Simulation summary

| Crystal | Symmetry | Case | measured | Theory | Heat of formation [eV atom⁻¹] |
|---|---|---|---|---|---|
| hexagonal Co₇Be₃B₈ | P6/mmm, #191 | - | - | r²SCAN | -0.2 |
| rhombohedral SbF₃ | R3m, #160 | - | SbF3 (orthorhombic, Ama2): formation enthalpy -915.5 kJ/mol (298 K) | r²SCAN+rVV10 | -2.5 |
| monoclinic Mn₂Ge₃O₈ | C2/m, #12 | - | - | r²SCAN+U | -2.0 |
| Rh2CuGa | Fm-3m | - | - | r²SCAN | -0.4 |
| tetragonal KMo₂O₆ | P4/mmm, #123 | - | - | r²SCAN+U | -2.0 |
| monoclinic SrPuO₄ | C2/m, #12 | - | - | r²SCAN | -3.0 |
| rhombohedral Mn₂AlOsO₆ | R3, #146 | - | - | r²SCAN+U | -2.1 |
| monoclinic CsCaZnCl₅ | C2/c, #15 | - | - | r²SCAN+rVV10 | -2.2 |
| monoclinic Y₅Co₂Zn₄ | P2/m, #10 | - | - | r²SCAN | -0.2 |
| LaRe2Ru2Si2 | Cmmm | no spin | - | r²SCAN | -0.6 |
| orthorhombic MgNi₁₁ | Immm, #71 | - | - | r²SCAN | 0.0 |
| B2 PbS | - | - | PbS (Fm-3m): formation enthalpy -100.4 kJ/mol (298 K) | r²SCAN | -0.4 |
| MnFe2Ir3 | P-3m1 | - | - | r²SCAN | -0.2 |
| monoclinic Na₂Ti₂TeO₈ | C2/m, #12 | - | - | r²SCAN+rVV10 | -2.4 |
| monoclinic Ni(VO)₂(PO₄)₂ | P2₁/c, #14 | - | - | r²SCAN+U | -2.4 |
| trigonal K₃LuBr₆ | P3̄1c, #163 | - | - | r²SCAN+rVV10 | -2.0 |